First-principles data

Compound; Symmetry; Functional; dω/dP of the highest-frequency phonon [cm-1/GPa]; Grüneisen parameter γ_i of the highest-wavenumber mode; γ_min for phonon modes with ω ≥ 50 cm-1; Modulus of volume elasticity [GPa]
Ti4N3; Cmmm; DFT (r2SCAN); 3.5; 1.34; 0.72; 239